Simulation summary

Calculations on the reaction HCOOH* → CHOH* + O* on Rh(111) precovered with 1.3 (Cp) per nm² (1.57 nm² cell) with rev-vdW-DF2 yield a breaking O-C bond distance at the TS of 2.02 angstrom, an imaginary frequency of the transition state (magnitude, rigid slab) of 372 1/cm, a Bader charge on the adsorbate in the transition state (net) of -0.60 e and a ZPE correction to the forward barrier of -0.04 eV.